Crystal & Symmetry & Theory & Result \\
\hline
rhombohedral Mg$_2$In$_3$TiS$_8$ & R$\bar{3}$m & r2SCAN shifted to the HSE06 gap & n$_o$(589 nm) 2.56; refractive index n in the crystallographic c direction at λ = 589 nm 2.77 \\
tetragonal LaScO$_2$S & P4mm & r2SCAN shifted to the HSE06 gap & n$_o$(589 nm) 2.17; refractive index n in the crystallographic c direction at λ = 589 nm 2.18 \\
chursinite (Hg$_3$AsO$_4$) & - & r2SCAN shifted to the HSE06 gap & refractive index at 589 nm for light polarized along a 2.33; refractive index n along [010] at λ = 589 nm 2.49; refractive index at 589 nm normal to the ab plane 2.52 \\
tetragonal Ra$_2$InO$_3$Br & P4/nmm & r2SCAN shifted to the HSE06 gap & n$_o$(589 nm) 2.03; refractive index n in the crystallographic c direction at λ = 589 nm 2.02 \\
trigonal K$_3$GdNb$_2$O$_8$ & P$\bar{3}$m1 & r2SCAN shifted to the HSE06 gap & n$_o$(589 nm) 1.79; refractive index n in the crystallographic c direction at λ = 589 nm 1.86 \\
monoclinic CuZnP$_2$O$_7$ & P2$_1$/c & r2SCAN shifted to the HSE06 gap & refractive index n for 589 nm light polarised at 42° to the c axis 1.65; RI at 589 nm (vibration direction 21° from a) 1.76; refractive index n along [010] at λ = 589 nm 1.77 \\
C22H36MnN6O12 & P-1 & r2SCAN+rVV10 shifted to the HSE06 gap & RI at 589 nm (vibration direction 29° from a) 1.50; refractive index n for 589 nm light polarised at 26° to the c axis 1.68; 589 nm refractive index along an indicatrix axis inclined at 39° to b 1.77 \\
triclinic Li$_8$Ti$_4$O$_{11}$ & P1 & r2SCAN+U shifted to the HSE06 gap & refractive index n for 589 nm light polarised almost normal to the a–b plane 1.78; 589 nm refractive index along an indicatrix axis inclined at 14° to b 2.10; RI at 589 nm (vibration direction 8° from a) 2.85 \\
orthorhombic HgH$_4$TeO$_6$ & Pna2$_1$ & r2SCAN+rVV10 shifted to the HSE06 gap & refractive index at 589 nm for light polarized along a 1.80; refractive index n along [010] at λ = 589 nm 1.89; refractive index n in the crystallographic c direction at λ = 589 nm 1.79 \\
Lu2FeTiO6 & P-1 & r2SCAN+U shifted to the HSE06 gap & refractive index n for 589 nm light polarised at 34° to the c axis 2.23; 589 nm refractive index along an indicatrix axis inclined at 32° to b 2.26; RI at 589 nm (almost normal to the bc plane) 2.32 \\
trigonal Zn$_2$AlSb(OH)$_{12}$ & P$\bar{3}$ & r2SCAN+rVV10 shifted to the HSE06 gap & n$_o$(589 nm) 1.62; refractive index n in the crystallographic c direction at λ = 589 nm 1.61 \\
rhombohedral Li$_2$MnSnCl$_6$ & R3 & r2SCAN+U shifted to the HSE06 gap & n$_o$(589 nm) 1.99; refractive index n in the crystallographic c direction at λ = 589 nm 1.98 \\
K2Cd2TeO6 & C2/m & r2SCAN shifted to the HSE06 gap & refractive index at 589 nm normal to the ab plane 1.77; refractive index n along [010] at λ = 589 nm 1.85; refractive index at 589 nm for light polarized along a 1.85 \\
triclinic C$_{20}$H$_{18}$Br$_2$O$_4$ & P$\bar{1}$ & r2SCAN+rVV10 shifted to the HSE06 gap & 589 nm refractive index along an indicatrix axis inclined at 23° to b 1.72; RI at 589 nm (vibration direction 41° from a) 1.84; refractive index n for 589 nm light polarised at 38° to the c axis 2.03 \\
tetragonal CaTe$_2$ & I4/mcm & r2SCAN+rVV10 shifted to the HSE06 gap & n$_o$(589 nm) 4.63; refractive index n in the crystallographic c direction at λ = 589 nm 2.98 \\
monoclinic K$_3$Li$_2$AuF$_9$ & C2/m & r2SCAN shifted to the HSE06 gap & refractive index n for 589 nm light polarised at 4° to the c axis 1.71; RI at 589 nm (vibration direction 45° from a) 1.74; 589 nm refractive index along an indicatrix axis inclined at 44° to b 2.04 \\
monoclinic TlCuTiTe$_3$ & P2$_1$/m & r2SCAN+rVV10 shifted to the HSE06 gap & refractive index n along [010] at λ = 589 nm 3.96; RI at 589 nm (vibration direction 56° from a) 4.55; refractive index n for 589 nm light polarised at 33° to the c axis 4.33 \\
rhombohedral FrK$_2$Ag$_3$P$_2$ & R$\bar{3}$m & r2SCAN+rVV10 shifted to the HSE06 gap & n$_o$(589 nm) 3.52; refractive index n in the crystallographic c direction at λ = 589 nm 3.08 \\
orthorhombic SrNi$_2$Fe(PO$_4$)$_3$ & Imma & r2SCAN+U shifted to the HSE06 gap & refractive index at 589 nm for light polarized along a 1.81; refractive index n along [010] at λ = 589 nm 1.79; refractive index n in the crystallographic c direction at λ = 589 nm 1.80 \\
monoclinic C$_{12}$H$_8$Cl$_2$FeN$_4$ & P2$_1$/c & r2SCAN+rVV10 shifted to the HSE06 gap & RI at 589 nm (vibration direction 10° from a) 1.67; refractive index n for 589 nm light polarised almost normal to the a–b plane 2.02; refractive index n along [010] at λ = 589 nm 2.38 \\
rhombohedral Cs$_2$MnInCl$_6$ & R$\bar{3}$m & r2SCAN+U+rVV10 shifted to the HSE06 gap & n$_o$(589 nm) 1.73; refractive index n in the crystallographic c direction at λ = 589 nm 0.54 \\
orthorhombic cobalt phosphosulfide & Pbca & r2SCAN shifted to the HSE06 gap & refractive index at 589 nm for light polarized along a 4.43; refractive index n along [010] at λ = 589 nm 4.52; refractive index n in the crystallographic c direction at λ = 589 nm 4.63 \\
monoclinic Y$_6$C$_3$SeS$_2$ & C2/m & r2SCAN shifted to the HSE06 gap & refractive index n along [010] at λ = 589 nm 3.13; RI at 589 nm (vibration direction 49° from a) 3.13; refractive index n for 589 nm light polarised at 33° to the c axis 3.38 \\
Li4Ni3SnO8 & C2/m & r2SCAN+U shifted to the HSE06 gap & refractive index n for 589 nm light polarised at 23° to the c axis 2.52; refractive index n along [010] at λ = 589 nm 2.73; RI at 589 nm (vibration direction 13° from a) 2.91 \\